Simulation summary

An Al atom (bonded to 3 C, and to N of the surface) of intact adsorbed AlMe3 on AlN(10-10) fully covered with Al-NH2 and N-H groups (one NH2 per top Al, one H per top N) (coverage 1.08 per nm²) was studied in PBEsol ΔSCF on r²SCAN+rVV10 geometries (remark: not checked against measurements), where its Al 2p3/2 BE shift from Al bound to 3 C in gas-phase TMA equals -3.16 eV.
An Al atom (bonded to 3 Cl, and to 2 O of the surface) of intact adsorbed AlCl3 on bare non-crystalline Al2O3 (coverage 0.90 per nm²) was studied in PBEsol ΔSCF on r²SCAN+rVV10 geometries (remark: not checked against measurements; one small patch, and a learned potential made the glass; partly dissociated, with a bond stretched by over 18%; a bond of the surface opens), where its Al 2p3/2 core-level shift with respect to Al bound to 3 Cl atoms in gaseous AlCl3 equals -1.55 eV.